{"formula": "4H-SiC", "case": "P(C)–N(i) pair, 4H polytype, charge 0, on the C site with 4 Si at 1.88 to 1.90 Å, atom: P with 4 Si at 2.13 to 2.16 Å, part of the defect", "xc": "HSE06 ΔSCF on r2SCAN geometries", "remark": "such values missed their lab check, which had only other elements", "core-level P 2p binding-energy shift (relative to P on Si's site at charge +1) [eV]": -3.61}
{"formula": "diamond-cubic Ge", "sg": "Fd-3m", "case": "P on Ge's site next to a vacancy of Ge, at the measured lattice, charge -1, atom: P with 3 Ge at 2.38 Å, part of the defect", "xc": "HSE06 ΔSCF on r2SCAN geometries", "remark": "such values missed their lab check, which had only other elements; the ground state's spin is unsure; one k-point can split like atoms by about 0.3 eV", "core-level P 2p binding-energy shift (relative to P on Ge's site at charge +1) [eV]": -1.30}
{"formula": "low quartz (SiO2)", "case": "F(O)–P(Si) pair, charge 0, atom: P with 3 O at 1.60 to 1.64 Å, part of the defect", "xc": "PBEsol ΔSCF on r2SCAN geometries", "remark": "such values missed their lab check, which had only other elements", "core-level P 2p binding-energy shift (relative to P on Si's site at charge +1) [eV]": -3.94}
{"formula": "cubic GaP", "case": "Cl(P) center, charge +2, atom: P with 4 Ga at 2.31 to 2.39 Å, 3.9 Å from the defect", "xc": "r2SCAN ΔSCF", "remark": "such values missed their lab check, which had only other elements", "core-level P 2p binding-energy shift (relative to the perfect crystal) [eV]": 0.67, "initial-state part of the P 2p shift (relative to the perfect crystal) [eV]": 0.66, "final-state (screening) part of the P 2p shift (relative to the perfect crystal) [eV]": 0.01}
{"formula": "α-Al2O3", "sg": "R-3c", "case": "P(Al) center, charge -4, atom: P with 2 O at 1.81 to 2.05 Å and 2 Al at 2.23 to 2.27 Å, part of the defect", "xc": "r2SCAN ΔSCF", "remark": "such values missed their lab check, which had only other elements", "core-level P 2p binding-energy shift (relative to P on Al's site at charge +2) [eV]": -11.02, "initial-state part of the P 2p shift (relative to P on Al's site at charge +2) [eV]": -10.87, "final-state (screening) part of the P 2p shift (relative to P on Al's site at charge +2) [eV]": -0.15}
{"formula": "wurtzite GaN", "sg": "P63mc", "case": "P on N's site next to interstitial F, charge +1, atom: P with 1 F at 1.68 Å and 3 Ga at 2.20 to 2.22 Å, part of the defect", "xc": "PBEsol ΔSCF on r2SCAN geometries", "remark": "such values missed their lab check, which had only other elements", "core-level P 2p binding-energy shift (relative to P on Ga's site at charge +2) [eV]": -3.48}
{"formula": "molybdenite (MoS2)", "sg": "P6_3/mmc", "case": "N(S)–P(S) pair, 2H polytype, at the measured lattice, charge 0, atom: P with 1 N at 2.02 Å and 3 Mo at 2.42 Å, part of the defect", "xc": "r2SCAN ΔSCF", "remark": "such values missed their lab check, which had only other elements", "core-level P 2p binding-energy shift (relative to P on S's site at charge -1) [eV]": 1.72, "initial-state part of the P 2p shift (relative to P on S's site at charge -1) [eV]": 1.66, "final-state (screening) part of the P 2p shift (relative to P on S's site at charge -1) [eV]": 0.06}
{"formula": "ZB InP", "case": "P(In) center, charge 0, atom: P with 3 In at 2.52 Å, 2.3 Å from the defect", "xc": "PBEsol ΔSCF on r2SCAN geometries", "remark": "such values missed their lab check, which had only other elements; one k-point can split like atoms by about 0.3 eV", "core-level P 2p binding-energy shift (relative to the perfect crystal) [eV]": -0.54}
{"formula": "beta-Si3N4", "sg": "P63/m", "case": "P on Si's site next to a vacancy of N, charge 0, on the N site with 3 Si at 1.73 to 1.74 Å, atom: P with 3 N at 1.71 to 1.72 Å, part of the defect", "xc": "HSE06 ΔSCF on r2SCAN geometries", "remark": "such values missed their lab check, which had only other elements", "core-level P 2p binding-energy shift (relative to P on Si's site at charge +1) [eV]": -2.92}